Relaxed structures from a DFT study of interstitial O near the interface of orthorhombic Hf0.5Zr0.5O2(100) on amorphous SiO2

They can include metastable forms and reference structures, such as a clean host or a free molecule. Learned potentials proposed many of the starting structures, and made any amorphous part.

A periodic cell (Hf25O175Si37Zr25, charge -1, net moment 1 μB), relaxed in HSE06:
262
Lattice="11.3069 0 0 0.0483 11.343 0 0 0 25.8547" pbc="T T T"
O 9.713 7.995 0.022
O 2.902 6.005 0.149
O 11.219 10.248 0.066
O 6.764 1.068 0.182
O 4.975 7.655 0.243
O 7.29 8.866 0.234
O 9.333 1.901 0.28
O 0.37 6.798 0.312
O 4.919 4.152 0.395
O 2.465 10.934 0.372
Zr 2.414 1.834 0.956
Zr 9.127 4.146 0.951
Hf 1.114 4.991 0.964
Hf 3.576 9.322 1.092
Zr 11.31 8.594 1.234
Zr 4.665 5.848 1.308
Zr 6.852 10.691 1.297
Hf 10.47 0.609 1.447
Hf 5.92 2.797 1.364
Hf 8.24 7.416 1.397
O 4.249 1.631 1.766
O 10.913 3.75 1.847
O 8.803 10.771 1.754
O 6.612 6.214 1.857
O 1.883 8.462 1.885
O 0.939 1.101 2.448
O 1.999 3.414 2.413
O 7.694 3.352 2.42
O 5.328 10.1 2.411
O 3.19 5.6 2.633
O 8.906 5.634 2.581
O 9.902 7.948 2.566
O 4.18 7.931 2.679
O 11.026 10.244 2.707
O 6.479 1.046 2.751
O 0.718 6.181 2.925
O 7.486 8.734 2.91
O 5.293 4.072 2.987
O 3.028 10.739 2.996
O 9.806 1.671 3.088
Zr 4.601 0.514 3.612
Zr 0.235 2.868 3.627
Zr 7.087 5.143 3.647
Zr 2.457 7.342 3.637
Zr 9.247 9.72 3.751
Hf 7.961 1.864 4.029
Hf 3.393 4.06 3.972
Hf 10.334 6.319 4.021
Hf 5.672 8.611 3.996
Hf 1.274 10.904 3.981
O 3.442 1.958 4.391
O 10.335 4.279 4.522
O 5.849 6.527 4.452
O 1.303 8.82 4.493
O 8.168 11.201 4.52
O 0.529 1.3 5.008
O 9.662 8.123 5.04
O 5.104 10.372 5.017
O 7.334 3.606 5.052
O 2.775 5.829 5.109
O 1.659 3.572 5.217
O 8.485 5.906 5.23
O 4.012 8.088 5.298
O 10.751 10.406 5.271
O 6.231 1.365 5.351
O 7.184 8.978 5.529
O 9.219 2.091 5.749
O 4.524 4.115 5.674
O 0.229 6.546 5.71
O 2.489 11.096 5.706
Zr 2.346 1.815 6.267
Zr 9.086 4.141 6.316
Zr 4.611 6.22 6.262
Zr 0.131 8.668 6.26
Zr 6.896 10.962 6.287
Hf 10.397 0.678 6.596
Hf 8.23 7.555 6.57
Hf 3.665 9.679 6.625
Hf 5.876 2.967 6.712
Hf 1.388 5.147 6.671
O 6.247 5.19 6.991
O 4.161 1.718 7.144
O 6.271 7.192 7.104
O 1.92 8.579 7.139
O 10.93 4.04 7.185
O 8.736 10.912 7.168
O 0.856 1.184 7.571
O 9.973 7.997 7.65
O 5.444 10.23 7.587
O 3.197 5.657 7.716
O 7.761 3.368 7.807
O 8.684 5.798 7.843
O 11.098 10.265 7.816
O 2.001 3.417 7.945
O 6.563 1.152 7.979
O 4.147 8.118 8.006
O 0.768 6.27 8.35
O 7.639 8.763 8.336
O 3.096 10.881 8.364
O 9.831 1.73 8.459
O 5.241 3.667 8.608
Zr 4.772 0.681 8.939
Zr 0.192 2.893 8.945
Zr 6.919 5.146 8.946
Zr 2.491 7.439 8.925
Zr 9.307 9.816 8.877
Hf 1.267 10.853 9.146
Hf 10.204 6.44 9.178
Hf 5.77 8.681 9.193
Hf 7.961 1.928 9.363
Hf 3.419 4.011 9.405
O 5.695 6.567 9.655
O 1.238 8.806 9.676
O 10.315 4.373 9.82
O 3.533 1.946 10.036
O 8.359 11.293 10.019
O 0.701 1.239 10.093
O 5.255 10.465 10.142
O 9.625 8.193 10.233
O 2.747 5.839 10.29
O 8.438 5.99 10.414
O 10.768 10.419 10.384
O 7.318 3.717 10.45
O 6.222 1.456 10.645
O 1.621 3.562 10.649
O 3.925 8.206 10.635
O 11.325 6.574 11.004
O 7.011 8.933 10.953
O 4.667 4.314 11.106
O 9.181 2.235 11.165
O 2.306 10.843 11.151
Zr 0.128 8.691 11.447
Zr 2.188 1.544 11.537
Zr 9.068 4.301 11.5
Zr 4.477 6.416 11.473
Hf 9.955 0.418 11.681
Zr 6.735 10.945 11.654
Hf 8.246 7.578 11.83
Hf 1.245 5.295 11.858
Hf 5.923 3.047 12.126
O 6.408 6.4 12.161
O 1.792 8.236 12.323
Hf 3.347 9.47 12.327
O 10.884 4.012 12.518
O 0.265 1.497 12.601
O 8.438 11.11 12.608
O 3.012 5.835 12.855
O 9.904 8.196 12.892
O 3.461 1.023 13.013
O 8.799 5.819 13.001
O 10.959 10.35 12.96
O 6.086 1.267 13.144
O 5.147 10.406 13.053
O 7.472 3.819 13.248
O 4.636 7.733 13.237
O 1.904 3.279 13.287
Si 0.291 2.881 13.406
O 7.314 8.298 13.547
O 4.553 3.425 13.608
Si 6.135 7.251 13.585
Si 4.791 0.511 13.781
O 0.805 5.852 13.79
Si 10.336 9.292 14.027
Si 7.835 5.166 14.149
O 2.721 9.846 14.21
Si 2.278 6.126 14.341
Si 3.175 3.51 14.394
O 6.516 6.032 14.626
O 0.299 8.748 14.848
O 11.045 2.685 14.864
O 9.202 9.606 15.14
O 2.896 4.887 15.188
O 2.51 7.435 15.237
Si 1.872 8.93 15.205
O 4.77 0.658 15.415
O 2.876 2.357 15.499
O 8.712 4.995 15.497
O 0.364 0.3 15.988
Si 11.073 1.777 16.193
Si 4.117 1.817 16.371
O 5.081 3.128 16.549
O 9.519 7.363 16.477
O 9.522 1.589 16.603
Si 9.215 8.952 16.632
Si 9.413 5.775 16.737
O 1.778 9.555 16.723
O 10.81 5.027 17.075
Si 0.542 10.503 17.156
O 0.552 2.647 17.306
O 7.509 3.057 17.356
O 7.791 9.155 17.434
O 10.444 9.697 17.402
Si 6.046 3.564 17.765
O 3.689 1.386 17.882
Si 8.721 2.16 17.876
Si 11.095 3.816 18.125
O 8.629 5.564 18.119
O 6.095 5.141 18.158
O 0.78 0.01 18.509
O 8.133 0.918 18.705
O 9.754 3.091 18.715
Si 7.084 8.912 18.898
Si 7.332 5.802 19.01
O 5.565 2.736 19.064
O 5.473 9.063 19.193
Si 4.255 1.84 19.349
O 0.671 4.324 19.349
O 7.307 7.374 19.289
O 1.296 6.888 19.686
O 7.801 9.943 19.916
Si 8.465 0.04 20.012
O 0.598 9.364 20.027
Si 0.327 10.936 19.987
O 4.703 0.529 20.15
O 10.08 11.197 20.168
O 3.3 2.658 20.388
O 7.463 5.062 20.432
Si 1.176 5.429 20.378
O 3.106 8.701 20.421
Si 1.567 8.224 20.562
Si 4.708 8.79 20.62
O 2.647 5.089 20.911
O 1.013 0.408 21.149
O 5.084 4.347 21.237
O 7.981 0.867 21.284
Si 3.569 3.896 21.435
O 5.227 7.449 21.363
Si 4.69 0.162 21.731
Si 6.589 4.612 21.711
O 0.207 5.528 21.675
O 5.07 9.938 21.706
O 1.057 7.957 22.077
O 7.234 3.249 22.263
O 3.268 0.416 22.388
Si 7.244 1.655 22.449
Si 1.695 0.637 22.582
O 5.75 1.056 22.555
O 6.519 5.769 22.841
Si 0.47 6.639 22.836
Si 5.49 7.024 22.909
O 3.344 3.66 23.023
O 1.382 2.116 23.155
O 4.116 6.68 23.658
O 10.421 6.784 23.69
O 1.233 10.905 23.688
O 8.093 1.399 23.801
O 1.646 6.251 23.848
O 6.188 8.225 23.759
Si 2.488 2.844 24.139
Si 2.858 6.961 24.677
O 3.296 1.734 24.963
O 2.709 8.487 25.168
Si 7.948 1.91 25.304
Si 10.217 6.459 25.284
Si 5.896 8.688 25.266
Si 1.15 11.088 25.278
O 1.864 3.582 25.491
O 10.703 4.818 25.532
O 7.458 3.411 25.646
O 5.227 10.11 25.651
O 0.594 1.212 25.782
O 8.664 5.913 25.818

A periodic cell (Hf25O175Si37Zr25, charge -2), relaxed in HSE06:
262
Lattice="11.3069 0 0 0.0483 11.343 0 0 0 25.8547" pbc="T T T"
O 6.713 1.088 0.126
O 2.898 6.006 0.124
O 9.688 7.986 0.051
O 11.186 10.227 0.086
O 4.955 7.628 0.226
O 9.299 1.864 0.291
O 0.369 6.813 0.323
O 7.251 8.851 0.312
O 4.873 4.136 0.385
O 2.432 10.922 0.38
Zr 2.381 1.812 0.985
Zr 9.139 4.134 0.951
Hf 1.13 5.014 1.006
Hf 3.549 9.312 1.082
Hf 5.872 2.775 1.338
Zr 4.63 5.837 1.318
Zr 11.251 8.595 1.295
Zr 6.802 10.746 1.273
Hf 8.213 7.377 1.42
Hf 10.412 0.557 1.493
O 4.228 1.561 1.756
O 6.604 6.13 1.788
O 8.716 10.735 1.765
O 10.937 3.749 1.851
O 1.845 8.485 1.884
O 7.66 3.341 2.399
O 5.32 10.058 2.396
O 0.915 1.056 2.46
O 2.011 3.354 2.463
O 3.107 5.541 2.591
O 8.902 5.587 2.557
O 4.12 7.876 2.613
O 9.842 7.933 2.6
O 6.454 1.039 2.735
O 10.956 10.235 2.752
O 0.677 6.175 2.895
O 5.26 3.966 2.963
O 3.016 10.711 3.024
O 9.795 1.708 3.072
O 7.429 8.507 3.097
Zr 4.6 0.469 3.63
Zr 0.253 2.831 3.622
Zr 7.041 5.087 3.607
Zr 2.393 7.319 3.637
Zr 9.123 9.596 3.945
Hf 7.956 1.883 4.015
Hf 3.446 4.066 4.013
Hf 10.31 6.269 4.018
Hf 5.56 8.471 3.975
Hf 1.233 10.839 3.985
O 5.555 6.298 4.218
O 3.514 1.965 4.435
O 10.339 4.242 4.535
O 1.196 8.783 4.474
O 8.198 11.303 4.496
O 0.525 1.247 5.011
O 5.202 10.296 5.023
O 7.302 3.593 5.073
O 2.791 5.782 5.094
O 9.742 7.947 5.067
O 1.689 3.524 5.232
O 8.4 5.856 5.161
O 3.73 8.114 5.154
O 6.206 1.341 5.346
O 10.702 10.353 5.35
O 4.654 4.2 5.723
O 0.284 6.484 5.691
O 7.923 9.306 5.664
O 2.554 11.075 5.679
O 9.218 2.095 5.764
O 6.055 7.924 5.927
Zr 4.658 6.371 6.202
Zr 2.349 1.77 6.258
Zr 9.112 4.133 6.308
Zr 0.086 8.59 6.288
Zr 6.953 10.972 6.288
Hf 7.969 7.455 6.54
Hf 10.379 0.664 6.62
Hf 3.729 9.653 6.589
Hf 5.88 2.924 6.685
Hf 1.428 5.121 6.652
O 6.429 5.88 7.111
O 1.941 8.606 7.145
O 4.152 1.747 7.178
O 10.967 4.013 7.181
O 8.697 11.082 7.362
O 0.856 1.147 7.57
O 5.468 10.276 7.641
O 3.194 5.688 7.691
O 9.9 8.008 7.673
O 7.692 3.425 7.756
O 8.798 5.736 7.825
O 11.056 10.242 7.844
O 2.027 3.407 7.949
O 4.264 8.027 7.901
O 6.526 1.21 8.014
O 0.778 6.304 8.324
O 7.518 8.576 8.328
O 3.107 10.843 8.352
O 9.838 1.819 8.473
O 5.267 3.88 8.494
Zr 4.758 0.666 8.941
Zr 0.21 2.921 8.942
Zr 6.96 5.206 8.927
Zr 2.513 7.445 8.854
Zr 9.267 9.754 8.856
Hf 1.258 10.838 9.123
Hf 10.217 6.469 9.151
Hf 7.972 1.93 9.346
Hf 3.449 4.064 9.344
Hf 5.715 8.743 9.277
O 5.723 6.636 9.679
O 1.247 8.793 9.671
O 10.356 4.399 9.838
O 3.573 1.991 10.016
O 0.719 1.24 10.074
O 8.352 11.301 10.059
O 5.2 10.504 10.241
O 2.759 5.858 10.262
O 9.617 8.194 10.254
O 7.343 3.711 10.436
O 8.445 6 10.4
O 10.751 10.411 10.363
O 1.637 3.575 10.64
O 3.92 8.235 10.582
O 6.237 1.477 10.664
O 0.041 6.598 11.001
O 7.031 8.983 10.962
O 4.694 4.341 11.072
O 2.31 10.863 11.124
O 9.201 2.246 11.165
Zr 4.49 6.434 11.438
Zr 0.149 8.7 11.433
Zr 2.202 1.571 11.497
Zr 9.084 4.306 11.48
Hf 9.957 0.423 11.662
Zr 6.763 10.993 11.687
Hf 1.254 5.303 11.833
Hf 8.255 7.588 11.823
Hf 5.935 3.067 12.099
O 6.417 6.409 12.158
O 1.822 8.284 12.325
Hf 3.368 9.523 12.305
O 10.892 4.028 12.52
O 0.282 1.508 12.58
O 8.458 11.157 12.652
O 3.02 5.856 12.828
O 9.912 8.209 12.89
O 10.972 10.365 12.948
O 3.464 1.025 12.993
O 8.806 5.832 12.992
O 5.168 10.424 13.09
O 6.085 1.298 13.159
O 7.471 3.834 13.244
O 4.645 7.759 13.2
O 1.911 3.299 13.275
Si 0.302 2.888 13.387
O 7.32 8.312 13.543
O 4.553 3.445 13.587
Si 6.138 7.268 13.569
Si 4.789 0.535 13.783
O 0.815 5.884 13.768
Si 10.345 9.311 14.013
Si 7.834 5.183 14.133
O 2.733 9.887 14.2
Si 2.289 6.159 14.31
Si 3.18 3.541 14.375
O 6.517 6.052 14.619
O 0.307 8.775 14.845
O 11.062 2.693 14.851
O 9.213 9.619 15.135
O 2.907 4.922 15.165
O 2.524 7.467 15.211
Si 1.885 8.962 15.185
O 4.755 0.686 15.421
O 2.873 2.398 15.494
O 8.707 5.01 15.489
O 0.365 0.317 15.991
Si 11.08 1.797 16.183
Si 4.104 1.847 16.369
O 9.521 7.373 16.482
O 9.526 1.619 16.592
O 5.08 3.148 16.557
Si 9.224 8.965 16.624
Si 9.409 5.785 16.729
O 1.789 9.578 16.713
O 10.806 5.038 17.074
Si 0.549 10.517 17.153
O 0.555 2.665 17.302
O 7.506 3.059 17.375
O 7.797 9.17 17.426
O 10.452 9.708 17.4
Si 6.042 3.569 17.777
O 3.668 1.419 17.883
Si 8.731 2.169 17.876
Si 11.098 3.83 18.123
O 8.624 5.565 18.111
O 6.09 5.146 18.164
O 0.776 0.029 18.51
O 8.162 0.914 18.699
O 9.761 3.101 18.718
Si 7.09 8.921 18.89
Si 7.332 5.808 19.007
O 5.556 2.739 19.074
O 5.482 9.071 19.194
O 0.672 4.34 19.349
O 7.314 7.382 19.274
Si 4.236 1.853 19.356
O 1.314 6.894 19.693
O 7.812 9.944 19.911
Si 8.478 0.039 20.013
O 0.635 9.377 20.009
Si 0.341 10.945 19.993
O 4.665 0.53 20.149
O 10.089 11.184 20.186
O 3.293 2.67 20.405
O 7.456 5.074 20.43
Si 1.171 5.439 20.391
O 3.127 8.691 20.445
Si 1.581 8.23 20.571
Si 4.73 8.796 20.63
O 2.632 5.089 20.942
O 1.017 0.415 21.162
O 5.076 4.358 21.25
O 7.973 0.868 21.274
O 5.274 7.464 21.369
Si 3.563 3.9 21.465
Si 4.675 0.17 21.734
Si 6.586 4.618 21.712
O 0.185 5.553 21.67
O 5.088 9.952 21.707
O 1.036 7.977 22.074
O 7.239 3.252 22.242
O 3.257 0.396 22.406
Si 7.241 1.661 22.44
O 5.739 1.079 22.536
Si 1.685 0.638 22.608
O 6.531 5.768 22.847
Si 0.458 6.657 22.843
Si 5.512 7.031 22.92
O 3.345 3.654 23.049
O 1.38 2.124 23.166
O 4.118 6.693 23.63
O 10.419 6.799 23.706
O 1.199 10.913 23.706
O 8.091 1.403 23.787
O 1.653 6.26 23.823
O 6.218 8.215 23.784
Si 2.481 2.842 24.173
Si 2.863 6.968 24.662
O 3.277 1.714 24.977
O 2.712 8.492 25.145
Si 7.934 1.919 25.293
Si 10.22 6.461 25.306
Si 5.89 8.672 25.291
Si 1.107 11.081 25.303
O 1.859 3.575 25.521
O 10.715 4.824 25.544
O 7.462 3.422 25.625
O 5.207 10.098 25.626
O 0.553 1.2 25.81
O 8.668 5.901 25.816

A periodic cell (Hf25O175Si37Zr25, charge -2), relaxed in HSE06:
262
Lattice="11.3069 0 0 0.0483 11.343 0 0 0 25.8547" pbc="T T T"
O 9.721 7.988 0.03
O 2.91 5.995 0.142
O 11.237 10.224 0.067
O 6.769 1.062 0.169
O 7.296 8.858 0.223
O 9.343 1.891 0.264
O 0.385 6.798 0.303
O 4.979 7.648 0.252
O 4.94 4.163 0.377
O 2.478 10.928 0.368
Zr 9.133 4.141 0.944
Zr 2.409 1.828 0.962
Hf 1.125 4.998 0.986
Hf 3.583 9.326 1.121
Zr 4.666 5.841 1.32
Zr 11.321 8.579 1.252
Zr 6.859 10.684 1.295
Hf 10.474 0.595 1.441
Hf 5.923 2.799 1.35
Hf 8.239 7.413 1.401
O 8.807 10.77 1.735
O 4.251 1.639 1.752
O 10.918 3.749 1.838
O 6.609 6.225 1.876
O 1.896 8.452 1.886
O 0.944 1.09 2.436
O 7.694 3.345 2.39
O 1.996 3.406 2.408
O 5.324 10.09 2.398
O 3.165 5.592 2.618
O 8.909 5.626 2.571
O 9.898 7.939 2.571
O 6.48 1.038 2.73
O 4.183 7.912 2.705
O 11.025 10.235 2.708
O 0.711 6.186 2.919
O 7.484 8.743 2.894
O 5.291 4.093 2.97
O 3.032 10.732 2.979
O 9.813 1.669 3.067
Zr 4.609 0.514 3.609
Zr 0.233 2.868 3.627
Zr 7.108 5.134 3.652
Zr 2.461 7.325 3.671
Zr 9.247 9.697 3.768
Hf 7.973 1.846 4.008
Hf 3.393 4.062 3.978
Hf 10.325 6.32 4.039
Hf 5.675 8.613 4.007
Hf 1.28 10.897 3.98
O 3.436 1.951 4.371
O 10.335 4.277 4.51
O 5.903 6.537 4.506
O 1.316 8.82 4.492
O 8.174 11.192 4.506
O 0.533 1.296 4.991
O 7.366 3.573 4.998
O 9.654 8.115 5.045
O 5.098 10.371 4.994
O 2.809 5.829 5.117
O 1.655 3.577 5.205
O 8.486 5.903 5.224
O 6.232 1.35 5.323
O 4.055 8.071 5.335
O 10.757 10.402 5.267
O 7.187 8.983 5.51
O 9.232 2.084 5.729
O 4.492 4.077 5.671
O 0.252 6.544 5.693
O 2.492 11.097 5.695
Zr 2.353 1.817 6.258
Zr 9.072 4.138 6.312
Zr 4.737 6.192 6.313
Zr 0.109 8.657 6.262
Zr 6.898 10.961 6.284
Hf 10.403 0.686 6.587
Hf 8.127 7.552 6.627
Hf 3.65 9.662 6.623
Hf 5.876 2.949 6.706
Hf 1.419 5.153 6.669
O 6.317 4.986 6.871
O 4.15 1.708 7.142
O 1.895 8.568 7.133
O 10.93 4.037 7.168
O 8.747 10.939 7.154
O 6.248 7.242 7.34
O 5.436 10.224 7.545
O 0.862 1.194 7.555
O 9.948 7.994 7.647
O 3.229 5.667 7.724
O 7.805 3.328 7.816
O 8.692 5.785 7.828
O 11.112 10.268 7.808
O 2.005 3.428 7.937
O 6.558 1.143 7.972
O 4.08 8.177 8.068
O 0.76 6.262 8.339
O 7.681 8.848 8.335
O 3.087 10.888 8.355
O 9.845 1.711 8.47
O 5.231 3.67 8.613
Zr 6.869 5.167 8.829
Zr 4.767 0.659 8.929
Zr 0.186 2.9 8.927
Zr 2.468 7.433 8.945
Zr 9.335 9.848 8.869
Hf 5.805 8.602 9.111
Hf 1.273 10.857 9.144
Hf 10.191 6.451 9.169
Hf 7.951 1.937 9.361
Hf 3.417 4.013 9.407
O 5.634 6.517 9.698
O 1.222 8.812 9.685
O 10.309 4.378 9.813
O 3.531 1.938 10.033
O 8.364 11.297 10.029
O 0.721 1.248 10.071
O 5.275 10.436 10.09
O 9.623 8.214 10.233
O 2.725 5.83 10.299
O 7.292 3.742 10.425
O 8.429 6.014 10.392
O 10.774 10.444 10.392
O 6.212 1.449 10.631
O 1.606 3.561 10.645
O 3.877 8.188 10.689
O 6.991 8.901 10.935
O 11.318 6.584 10.994
O 4.623 4.289 11.131
O 9.15 2.243 11.166
O 2.308 10.841 11.155
Zr 0.106 8.705 11.446
Zr 2.182 1.55 11.524
Zr 9.037 4.316 11.466
Zr 4.464 6.405 11.49
Zr 6.708 10.918 11.616
Hf 9.909 0.42 11.68
Hf 1.22 5.292 11.849
Hf 8.233 7.579 11.819
Hf 5.915 3.046 12.104
O 6.399 6.39 12.176
Hf 3.324 9.451 12.328
O 1.745 8.25 12.365
O 10.86 4.011 12.504
O 0.243 1.496 12.581
O 8.402 11.087 12.602
O 2.974 5.839 12.861
O 9.891 8.196 12.897
O 3.439 1.034 13.022
O 8.792 5.817 12.989
O 5.119 10.407 13.03
O 10.928 10.364 12.968
O 6.069 1.264 13.125
O 7.459 3.816 13.243
O 1.887 3.275 13.279
O 4.625 7.714 13.272
Si 0.271 2.881 13.383
O 7.303 8.298 13.547
O 4.55 3.425 13.619
Si 6.131 7.244 13.593
Si 4.777 0.513 13.762
O 0.769 5.84 13.794
Si 10.312 9.298 14.024
Si 7.833 5.161 14.136
O 2.717 9.838 14.233
Si 2.24 6.118 14.344
Si 3.162 3.507 14.383
O 6.527 6.031 14.64
O 11.038 2.683 14.849
O 0.27 8.769 14.868
O 9.176 9.609 15.141
O 2.868 4.878 15.186
Si 1.851 8.927 15.212
O 2.463 7.422 15.253
O 4.765 0.655 15.403
O 2.864 2.358 15.499
O 8.718 4.986 15.484
O 0.354 0.3 15.986
Si 11.07 1.781 16.178
Si 4.11 1.812 16.356
O 5.077 3.121 16.548
O 9.506 7.362 16.48
O 9.519 1.595 16.592
Si 9.198 8.951 16.626
Si 9.405 5.772 16.725
O 1.757 9.55 16.738
O 10.805 5.033 17.078
Si 0.521 10.503 17.154
O 0.546 2.651 17.295
O 7.505 3.049 17.362
O 7.772 9.148 17.43
O 10.419 9.704 17.405
Si 6.039 3.555 17.762
O 3.687 1.38 17.874
Si 8.724 2.155 17.87
Si 11.092 3.816 18.118
O 8.617 5.556 18.107
O 6.084 5.132 18.156
O 0.746 0.021 18.507
O 8.151 0.903 18.697
O 9.754 3.088 18.712
Si 7.072 8.903 18.894
Si 7.325 5.793 19.003
O 5.561 2.728 19.063
O 5.463 9.053 19.192
Si 4.249 1.833 19.341
O 0.666 4.32 19.347
O 7.299 7.366 19.285
O 1.294 6.882 19.683
O 7.79 9.934 19.912
Si 8.46 0.028 20.011
O 0.609 9.363 20.005
Si 0.318 10.932 19.988
O 4.697 0.521 20.144
O 10.07 11.169 20.197
O 3.296 2.651 20.382
O 7.458 5.054 20.424
Si 1.173 5.424 20.377
O 3.105 8.69 20.428
Si 1.563 8.219 20.558
Si 4.706 8.782 20.624
O 2.647 5.082 20.902
O 1.008 0.402 21.149
O 5.08 4.339 21.237
O 7.962 0.865 21.27
Si 3.565 3.887 21.434
O 5.231 7.444 21.365
Si 4.684 0.159 21.726
Si 6.586 4.606 21.707
O 0.209 5.526 21.675
O 5.069 9.935 21.704
O 1.037 7.961 22.067
O 7.233 3.243 22.256
O 3.262 0.412 22.378
Si 7.24 1.65 22.446
O 5.743 1.056 22.549
Si 1.69 0.632 22.584
O 6.524 5.764 22.835
Si 0.469 6.641 22.838
Si 5.492 7.018 22.913
O 3.333 3.653 23.018
O 1.375 2.112 23.151
O 4.119 6.669 23.656
O 10.421 6.783 23.69
O 1.237 10.894 23.685
O 8.096 1.387 23.789
O 1.656 6.26 23.835
O 6.185 8.22 23.761
Si 2.479 2.839 24.144
Si 2.864 6.962 24.681
O 3.292 1.727 24.954
O 2.721 8.487 25.163
Si 7.956 1.901 25.297
Si 10.222 6.457 25.289
Si 5.894 8.681 25.272
Si 1.161 11.071 25.28
O 1.861 3.577 25.493
O 10.71 4.822 25.531
O 7.469 3.405 25.62
O 5.229 10.106 25.648
O 0.597 1.196 25.77
O 8.664 5.91 25.813
